Computed values

When Y on La's site next to interstitial H in hexagonal La2O3 [P-3m1] (charge 0, spin 1/2, about Cs symmetry, nucleus: La with 7 O at 2.36 to 2.76 Å, 4.81 Å from the atom with the most spin, mean of 2 alike) is calculated with r2SCAN on HSE06 geometries (remark: this charge is never the stable one; the isotropic part lacks core polarization), the ¹³⁹La isotropic hyperfine coupling constant is 27.8 MHz and the anisotropic HF constant b of ¹³⁹La (defined by A∥ = a + 2b) is 4.13 MHz.